the reaction BH2N(C(CH3)(NCH3))(CH3)* → Me-amd* + BH2* on Co(0001), Me-amd: N,N'-dimethylacetamidinate by rev-vdW-DF2 (remark: this method missed its lab check) -> TS energy vs. gas-phase reactant -1.52 eV